DFT results

Formula  Functional  Remark  Result
glassy indium-germanium-selenium (16 at.% In, 32 at.% Ge and 52 at.% Se)  r2SCAN+rVV10  a learned potential made the glass  density 5.065 g cm⁻³; elastic modulus (E) 29.3 GPa; mean number of nearest neighbours 3.19; average bond length 2.580 Å; ΔE<sub>f</sub> -0.278 eV atom⁻¹
melt-quenched amorphous iron-gallium-molybdenum-boron (56 at.% Fe, 19 at.% Ga, 9 at.% Mo and 16 at.% B)  r2SCAN meta-GGA  a learned potential made the glass  density 7.718 g cm⁻³; mean number of nearest neighbours 12.0; average bond length 2.545 Å; ΔE<sub>f</sub> 0.0248 eV atom⁻¹
melt-quenched amorphous iron-niobium-phosphorus (64 at.% Fe, 12 at.% Nb and 24 at.% P)  r2SCAN meta-GGA  a learned potential made the glass  density 7.221 g cm⁻³; mean number of nearest neighbours 12.0; average bond length 2.606 Å; ΔE<sub>f</sub> -0.210 eV atom⁻¹
glassy Si<sub>18.2</sub>K<sub>9.1</sub>P<sub>9.1</sub>O<sub>63.6</sub>  r2SCAN+rVV10  a learned potential made the glass  density 2.314 g cm⁻³; elastic modulus (E) 36.3 GPa; cation coordination number (mean) 4.72; average bond length 2.042 Å; ΔE<sub>f</sub> -2.69 eV atom⁻¹
glassy germanium-silicon-tellurium (18 at.% Ge, 6 at.% Si and 76 at.% Te)  a learned potential  -  density 5.188 g cm⁻³; total atom concentration 27.96 atoms/nm³; mean number of nearest neighbours per atom 2.624
glassy molybdenum-tungsten-silicon-boron (34 at.% Mo, 16 at.% W, 10 at.% Si and 40 at.% B)  r2SCAN meta-GGA  a learned potential made the glass  density 9.811 g cm⁻³; average bond length 2.532 Å; ΔE<sub>f</sub> -0.0630 eV atom⁻¹
glassy germanium-silicon-sulfur (40 at.% Ge, 15 at.% Si and 45 at.% S)  a learned potential  -  density 2.949 g cm⁻³; total atom concentration 37.24 atoms/nm³; mean number of nearest neighbours per atom 3.056
amorphous Fe66B17C9Co8  r2SCAN meta-GGA  a learned potential made the glass  density 7.331 g cm⁻³; mean number of nearest neighbours 11.7; average bond length 2.429 Å; ΔE<sub>f</sub> 0.0884 eV atom⁻¹